Compound  Symmetry  Method  States at the Fermi level [per eV per atom]
Y2Pd3AgGa4  P-4m2  r²SCAN  0.53
YMn4Ge6  I-42m  r²SCAN  0.30
NbRuRhGa  I-4m2  r²SCAN  0.29
Fe3Al2Si  P63/mmc  r²SCAN  0.37
Zn6P5  R-3c  r²SCAN  0.40
VW2  Fmmm  r²SCAN  0.54
Cr2PSe6  P-31m  r²SCAN+rVV10  0.42
La2MgSb4  P-4m2  r²SCAN+rVV10  0.22
La2IrGa12  P4/nbm  r²SCAN  0.20
Mn5Co2  R-3m  r²SCAN  0.49
Ba2Au6InGe  C2/m  r²SCAN  0.35
Sr5LaAg6  Immm  r²SCAN  0.77